crystal & symmetry & theory & Mn quadrupolar coupling magnitude [MHz] & highest-frequency Mn NQR line [MHz] \\
\hline
Na$_3$Bi$_2$MnS$_6$ & #12 & r²SCAN & 25.0 & 7.51 \\